Calculated properties

At the r2SCAN+SOC level, Y6Pd2LiZn3 (No. 107) shows a density of electronic states g(E) within roughly 0.4 eV on either side of the Fermi level of 0.665 states/eV per atom. At the DFT (LDA) level, Cu2SnTe3 (No. 44) shows a density of electronic states g(E) within roughly 0.2 eV on either side of the Fermi level of 0.155 states/eV per atom. At the r2SCAN-L level, AgCuZnGeTe4 (I-4) shows a density of electronic states g(E) within roughly 0.2 eV on either side of the Fermi level of 0.086 states/eV per atom. According to DFT (PBEsol), CaAu5 (No. 216) has a volume of 19 Å^3/atom.